First-principles data

DFT (r2SCAN) run on tetragonal YPdAgSi2 [I-4m2] finished: resistivity times mean free path along worst axis = 17.3 ×10⁻¹⁶ Ω m²
DFT (r2SCAN) run on tetragonal Sc4FeCo [P4/mmm] finished: resistivity times mean free path along worst axis = 28.2 ×10⁻¹⁶ Ω m², spin polarisation of current = 76 %
DFT (r2SCAN) run on monoclinic Hf6C3O2N [C2/m] finished: resistivity times mean free path along worst axis = 24.1 ×10⁻¹⁶ Ω m²
DFT (r2SCAN) run on monoclinic Au7Sn3 [C2/m] finished: resistivity times mean free path along worst axis = 15.5 ×10⁻¹⁶ Ω m²
DFT (r2SCAN) run on In10GaSn4 [I4/m] finished: resistivity times mean free path along worst axis = 23.0 ×10⁻¹⁶ Ω m²
r2SCAN+rVV10 run on Y6Si2TeSe3 [C2/m] finished: resistivity times mean free path along worst axis = 35.9 ×10⁻¹⁶ Ω m²
DFT (r2SCAN) run on hexagonal SrCuAu [P-6m2] finished: resistivity times mean free path along worst axis = 23.6 ×10⁻¹⁶ Ω m²
DFT (r2SCAN) run on tetragonal Rh4Ga3Sn [I4/mmm] finished: resistivity times mean free path along worst axis = 16.1 ×10⁻¹⁶ Ω m²
DFT (r2SCAN) run on Ti5Ru6As [Immm] finished: resistivity times mean free path along worst axis = 41.4 ×10⁻¹⁶ Ω m²
DFT (r2SCAN) run on monoclinic Ti4W2C3P3 [C2/c] finished: resistivity times mean free path along worst axis = 26.4 ×10⁻¹⁶ Ω m²
DFT (r2SCAN) run on monoclinic Ca2Ir2P [C2/c] finished: resistivity times mean free path along worst axis = 92.8 ×10⁻¹⁶ Ω m²
DFT (r2SCAN) run on hexagonal Ni3Al2 [P63/mmc] finished: resistivity times mean free path along worst axis = 37.4 ×10⁻¹⁶ Ω m²
DFT (r2SCAN) run on orthorhombic TiMo15 [Cmmm] finished: resistivity times mean free path along worst axis = 8.42 ×10⁻¹⁶ Ω m²
DFT (r2SCAN) run on rhombohedral La2Pd6Al [R-3m] finished: resistivity times mean free path along worst axis = 23.3 ×10⁻¹⁶ Ω m²
DFT (r2SCAN) run on monoclinic Ti2CuAu2 [C2/m] finished: resistivity times mean free path along worst axis = 35.2 ×10⁻¹⁶ Ω m²
DFT (r2SCAN) run on orthorhombic FeCo4Pt5 [Pmmm] finished: resistivity times mean free path along worst axis = 11.9 ×10⁻¹⁶ Ω m², spin polarisation of current = 58 %
DFT (r2SCAN) run on rhombohedral Y3Ni2 [R-3] finished: resistivity times mean free path along worst axis = 30.0 ×10⁻¹⁶ Ω m²
DFT (r2SCAN) run on La3Au4Zn2 [Amm2] finished: resistivity times mean free path along worst axis = 18.0 ×10⁻¹⁶ Ω m²
DFT (r2SCAN) run on tetragonal V3Cr2Ga [P4/mmm] finished: resistivity times mean free path along worst axis = 167 ×10⁻¹⁶ Ω m²
DFT (r2SCAN) run on tetragonal Ca2ZrRh4As3 [P-4m2] finished: resistivity times mean free path along worst axis = 30.2 ×10⁻¹⁶ Ω m²
DFT (r2SCAN) run on tetragonal La5Ru2Au [I4/mcm] finished: resistivity times mean free path along worst axis = 27.5 ×10⁻¹⁶ Ω m²
DFT (r2SCAN) run on hexagonal AgAu4Bi [P6/mmm] finished: resistivity times mean free path along worst axis = 14.0 ×10⁻¹⁶ Ω m²
DFT (r2SCAN) run on Ti3AgN [Cmcm] finished: resistivity times mean free path along worst axis = 23.1 ×10⁻¹⁶ Ω m²
DFT (r2SCAN) run on monoclinic Pd2Pt3Zn2 [C2/m] finished: resistivity times mean free path along worst axis = 15.5 ×10⁻¹⁶ Ω m²
DFT (r2SCAN) run on orthorhombic HfNiPdPt [Pmmm] finished: resistivity times mean free path along worst axis = 61.7 ×10⁻¹⁶ Ω m²
DFT (r2SCAN) run on hexagonal NdPdSb [P63/mmc] finished: resistivity times mean free path along worst axis = 91.5 ×10⁻¹⁶ Ω m²
DFT (r2SCAN) run on rhombohedral Ni3Ir2 [R-3m] finished: resistivity times mean free path along worst axis = 9.49 ×10⁻¹⁶ Ω m², spin polarisation of current = 14 %
DFT (r2SCAN) run on hexagonal MgTi4AlN2 [P-6m2] finished: resistivity times mean free path along worst axis = 51.5 ×10⁻¹⁶ Ω m²
DFT (r2SCAN) run on monoclinic Ba6Au3Br2 [C2/m] finished: resistivity times mean free path along worst axis = 80.0 ×10⁻¹⁶ Ω m²
r2SCAN+rVV10 run on orthorhombic BaPtBiAs [Cmcm] finished: resistivity times mean free path along worst axis = 78.2 ×10⁻¹⁶ Ω m²
DFT (r2SCAN) run on BaAgSn [P63/mmc] finished: resistivity times mean free path along worst axis = 63.0 ×10⁻¹⁶ Ω m², spin polarisation of current = 1 %
DFT (r2SCAN) run on monoclinic Ti6TaIn3 [P21/m] finished: resistivity times mean free path along worst axis = 58.3 ×10⁻¹⁶ Ω m², spin polarisation of current = 34 %